| crystal | symmetry | system | functional | remark | result |
|---|---|---|---|---|---|
| monoclinic zirconia | P2_1/c, monoclinic | nitrogen atom occupying an oxygen lattice site neighboring fluorine at an interstitial site (N_O–F_i), charge -1, spin 1/2, on the O site with 3 Zr at a mean 2.09 Å, about C1 symmetry, nucleus: Zr with 7 O at 2.05 to 2.29 Å, 4.4 Å from the atom with the most spin | r2SCAN on HSE06 geometries | this charge is never the stable one | quadrupole coupling eQVzz/h of ⁹¹Zr -29.4 MHz; net spin on the atom (in its Voronoi cell) 0.005 electrons |
| monoclinic HfO2 | P21/c | Zr on Hf's site next to interstitial Cu, charge 0, spin 1/2, about C1 symmetry, nucleus: Zr with 7 O at 2.10 to 2.32 Å and 1 Cu at 2.55 Å, part of the defect and with the most spin | hybrid DFT (HSE06) | not checked against measurements; this charge is never the stable one | quadrupole coupling eQVzz/h of ⁹¹Zr 15.9 MHz; field-gradient asymmetry η 0.39 |
| ordered Hf0.5Zr0.5O2 | Pc, monoclinic | magnesium atom occupying a hafnium lattice site neighboring a nitrogen atom occupying an oxygen lattice site (MgHf–NO), polar orthorhombic phase, Hf and Zr in alternate (001) planes, charge +2, spin 1/2, on the O site with 2 Hf and 1 Zr at a mean 2.11 Å, about C1 symmetry, nucleus: Zr with 7 O at 2.09 to 2.29 Å, 3.02 Å from the atom with the most spin | hybrid DFT (HSE06) | - | quadrupole coupling eQVzz/h of ⁹¹Zr -32.5 MHz; field-gradient asymmetry η 0.73; net spin on the atom (in its Voronoi cell) 0.011 electrons; net s spin on the atom (in its PAW sphere) 0.004 electrons; net p spin on the atom (in its PAW sphere) 0.002 electrons; net d spin on the atom (in its PAW sphere) 0.006 electrons |
| ZrSiO4 | I41/amd | vacancy of O next to a vacancy of Si, charge -3, spin 1/2, about Cs symmetry, nucleus: Zr with 7 O at 2.14 to 2.30 Å, with the most spin | hybrid DFT (HSE06) | not checked against measurements | quadrupole coupling eQVzz/h of ⁹¹Zr -20.5 MHz; field-gradient asymmetry η 0.31 |